Calculated properties

1. reaction Si3H8* → SiH3SiH2* + SiH3* on Si-terminated C54-TiSi2(111) precovered with 5.9 I per nm², 1.36 nm² of surface per periodic cell: harmonic transition-state theory on r2SCAN+rVV10//rev-vdW-DF2 (remark: the same calculation in rev-vdW-DF2 missed its lab check on clean surfaces' barriers; the layer rearranges into a higher form than its reference, and a lower one may exist; the surface itself rearranges; the layer has a lower arrangement that the search missed) log10 of the backward rate constant in s⁻¹ (300 °C, per site at unit coverages) 0.0
2. reaction Al(dmap)I2* → Al(dmap)I* + I* on Al/Ni-terminated NiAl(110), dmap: 1-dimethylamino-2-propoxide: harmonic transition-state theory on optB88-vdW//rev-vdW-DF2 (remark: the same calculation in rev-vdW-DF2 missed its lab check on barriers; the barrier may be too low, as DFT didn't follow the whole path) log10 of the backward rate constant in s⁻¹ (300 °C, per site at unit coverages) 6.7
3. the reaction IrCp(CO)2* + H* → Ir(CO)2* + CpH* on Ir(100): harmonic transition-state theory on RPBE//rev-vdW-DF2 (remark: the path may rise further; only an estimate, as no saddle converged) log10 of the backward rate constant in s⁻¹ (300 °C, per site at unit coverages) 0.9
4. the reaction tmeda* → CH3N(CH3)CH2CHN(CH3)CH3* + H* on Co/Si-terminated CoSi2(110), tmeda: tetramethylethylenediamine: harmonic transition-state theory on RPBE//rev-vdW-DF2 log10 of the backward rate constant in s⁻¹ (300 °C, per site at unit coverages) 6.8, log10 of the reaction probability per collision from the gas (300 °C) -14.0